DFT results

- Ta(NtBu)(NEt2)3 adsorbed on amorphous HfO2 with 6.7 OH per nm², coverage 0.42 per nm², reacted: TaC16H40N4 (with H from the surface, on O): rev-vdW-DF2//r²SCAN+rVV10 (remark: not checked against measurements; one small patch, and a learned potential made the glass; other products may be lower) reactive adsorption energy relative to the gas-phase molecule (negative = exothermic) -1.55 eV
- SiI4 on clean Si(100)-p(2×2) with buckled dimers, coverage 0.85 per nm², reacted: split into SiI2 (on Si) and 2 × I (on Si), 2 I-Si bonds opened: r²SCAN+rVV10 (remark: this method missed its lab check; other products may be lower) reactive adsorption energy relative to the gas-phase molecule (negative = exothermic) -3.89 eV
- TiN(111) with a full layer of F in place of the next N layer, with adsorbed HfCl4, coverage 1.08 per nm², reacted: split into HfFCl3 (with F from the surface, unbound) and Cl (on Ti), 1 Hf-Cl bond opened: rev-vdW-DF2 (remark: not checked against measurements; an idealized termination; other products may be lower) reactive adsorption energy relative to the gas-phase molecule (negative = exothermic) -0.60 eV
- Si(nPr)Cl3 adsorbed on amorphous Al2O3 with 7.2 OH per nm², coverage 0.90 per nm², reacted: split into SiC3H7Cl2 (on O) and Cl (unbound), 1 Si-Cl bond opened: r²SCAN+rVV10 (remark: not checked against measurements; one small patch, and a learned potential made the glass; the surface is metastable, as it has a lower form; other products may be lower) reactive adsorption energy relative to the gas-phase molecule (negative = exothermic) -1.47 eV
- TiCl4 adsorbed on bare RuAl(110), coverage 1.00 per nm², reacted: split into TiCl3 (on Al and Ru) and Cl (on Al and Ru), 1 Ti-Cl bond opened: r²SCAN+rVV10 (remark: this method missed its lab check; other products may be lower) reactive adsorption energy relative to the gas-phase molecule (negative = exothermic) -3.16 eV
- HCOOH on hydroxylated bixbyite Y2O3(111) with 3.1 bridging OH per nm², coverage 0.52 per nm², reacted: split into CHO2 (on Y) and H (on O), 1 O-H bond opened: rev-vdW-DF2//r²SCAN+rVV10 (remark: not checked against measurements; other products may be lower) reactive adsorption energy relative to the gas-phase molecule (negative = exothermic) -2.47 eV
- SiMe3(OMe) adsorbed on W(110), with half a layer of O in threefold hollows (2×1), coverage 0.88 per nm², reacted: split into SiC3H9 (on O) and CH3O (on W), 1 Si-O bond opened: rev-vdW-DF2 (remark: not checked against measurements; other products may be lower) reactive adsorption energy relative to the gas-phase molecule (negative = exothermic) -1.31 eV
- MeCHO adsorbed on Co(0001), with a full layer of H in fcc hollows, coverage 1.19 per nm², reacted: C2H5O (with H from the surface, on Co): r²SCAN+rVV10 (remark: not checked against measurements; other products may be lower) reactive adsorption energy relative to the gas-phase molecule (negative = exothermic) -1.15 eV
- H2S adsorbed on bare Ru(10-10), coverage 1.09 per nm², reacted: split into S (on Ru) and 2 × H (on Ru), 2 S-H bonds opened: vdW-DF2 (remark: the same calculation in r2SCAN+rVV10 missed its lab check; other products may be lower) reactive adsorption energy relative to the gas-phase molecule (negative = exothermic) -2.76 eV
- HCl adsorbed on bare GaAs(110), coverage 0.74 per nm², reacted: split into Cl (on Ga) and H (on As), 1 Cl-H bond opened: HSE06-D3//r²SCAN+rVV10 (remark: the same calculation in r2SCAN+rVV10 missed its lab check; other products may be lower) reactive adsorption energy relative to the gas-phase molecule (negative = exothermic) -1.11 eV
- SiMe3Cl adsorbed on bare RuO2(110), coverage 0.85 per nm², reacted: split into SiC3H9 (on O) and Cl (on Ru), 1 Si-Cl bond opened: r²SCAN+rVV10 (remark: this method missed its lab check; the slab's magnetism is unchecked; the slab's magnetism is probably much exaggerated; other products may be lower) reactive adsorption energy relative to the gas-phase molecule (negative = exothermic) -2.54 eV
- CF2 adsorbed on bare MgO(100), coverage 0.71 per nm², reacted: split into CO (with O from the surface, on Mg) and 2 × F (on Mg), 2 C-F bonds opened: rev-vdW-DF2//r²SCAN+rVV10 (remark: not checked against measurements; other products may be lower) reactive adsorption energy relative to the gas-phase molecule (negative = exothermic) -3.62 eV
- butanal adsorbed on β-Si3N4(0001) with 6.0 NH2 and 6.0 NH per nm², coverage 0.67 per nm², reacted: C4H10NO (with NH2 from the surface, on Si): r²SCAN+rVV10 (remark: not checked against measurements; other products may be lower) reactive adsorption energy relative to the gas-phase molecule (negative = exothermic) -1.12 eV
- AlHMe2 adsorbed on bare Mo(110), coverage 0.89 per nm², reacted: split into AlCH3 (on Mo), H (on Mo) and CH3 (on Mo), 1 Al-H and 1 Al-C bonds opened: rev-vdW-DF2 (remark: the same calculation in r2SCAN+rVV10 missed its lab check; counts from the monomer, though the vapour can be largely dimers; other products may be lower) reactive adsorption energy relative to the gas-phase molecule (negative = exothermic) -3.37 eV
- Si2Cl6 adsorbed on AlN(0001) with NH2 on 3/4 of the top Al atoms and NH3 on the remaining 1/4, coverage 1.00 per nm², reacted: split into Si2NH2Cl5 (with NH2 from the surface, unbound) and Cl (on Al), 1 Si-Cl bond opened: rev-vdW-DF2//r²SCAN+rVV10 (remark: not checked against measurements; the slab has an unscreened polarization field; other products may be lower) reactive adsorption energy relative to the gas-phase molecule (negative = exothermic) -1.34 eV
- AlH3(NMe3) adsorbed on bare Cu(111), coverage 1.14 per nm², reacted: split into AlC3H11N (on Cu) and H (on Cu), 1 Al-H bond opened: vdW-DF2 (remark: the same calculation in r2SCAN+rVV10 missed its lab check; other products may be lower) reactive adsorption energy relative to the gas-phase molecule (negative = exothermic) -0.47 eV